DFT results

Within r2SCAN+U, LiRbO (Cmce, #64) is found to have a C<sub>Q</sub>(⁷Li) of 0.586 MHz. Within r2SCAN+U, Mo<sub>3</sub>ScLiO<sub>8</sub> (P3m1, #156) is found to have a C<sub>Q</sub>(⁷Li) of 0.137 MHz. Li<sub>7</sub>NBr<sub>4</sub> (Immm, #71) was studied in r2SCAN+rVV10, where its C<sub>Q</sub>(⁷Li) equals 0.742 MHz. RhCoLi<sub>2</sub>O<sub>4</sub> (Pmc2<sub>1</sub>, #26) was studied in r2SCAN+U, where its C<sub>Q</sub>(⁷Li) equals 0.202 MHz. LaLiO<sub>2</sub> (P4/mmm, #123) was studied in r2SCAN+U, where its C<sub>Q</sub>(⁷Li) equals 0.587 MHz.